Computed values

GaMo2C MAX phase [P63/mmc], -0.75% biaxial strain in the (0001) plane by WC => density of states within about 0.2 eV of the Fermi level 0.560 states/eV per atom